Computed values

| Crystal | Symmetry | Case | Theory | Remark | Result |
|---|---|---|---|---|---|
| titanium silicon carbide (Ti3SiC2) | P6_3/mmc | cadmium hopping between interstitial positions | r²SCAN | - | Bader charge of Cd in the lowest-energy configuration -0.69 e; μ(Cd) in the lowest-energy state 0 Bohr magnetons; ground-state relaxation volume 17.1 Å³; closest Cd-Ti contact in the lowest-energy structure 2.76 Å; closest Cd-Si contact in the lowest-energy structure 2.96 Å |
| cadmium telluride (CdTe) | - | Vac_Te, q = 0 | r²SCAN | the vacancy's electrons may be shared out unevenly | ⟨q_Bader⟩ over 2 Cd atoms at 2.0 Å from the defect centre 0.36 e; ⟨q_Bader⟩ over 2 Cd atoms at 3.4 Å from the defect centre 0.56 e; ⟨q_Bader⟩ over 2 Te atoms at 4.3 Å from the defect centre -0.60 e; ⟨q_Bader⟩ over 4 Te atoms at 4.5 Å from the defect centre -0.60 e; ⟨q_Bader⟩ over 6 Te atoms at 4.7 Å from the defect centre -0.59 e |